{"compound": "clean (111) surface of copper", "system": "reaction Hf(NMe2)4 → Hf(NMe2)3* + NMe2* (Hf(NMe2)4 = tetrakis(dimethylamido)hafnium) at a full inhibitor layer of 3-hexyne (bound by hexyne → C6H9* + ½ H2; 2.7 per nm²), less one molecule per cell,, A = 1.48 nm², P = 10 Pa", "method": "transition-state theory on optB88-vdW//r2SCAN+rVV10", "remark": "not checked against measurements; an unconfirmed saddle; the inhibitors move aside, over an unknown barrier; the product can fall back, so it assumes a further step that takes 1 s; with estimated vibrations", "log10 of net reaction events per site per second at 150 °C, disregarding competing reactions": -24.1, "log10 of net reaction events per site per second at 250 °C, disregarding competing reactions": -23.0, "log10 of net reaction events per site per second at 350 °C, disregarding competing reactions": -22.3}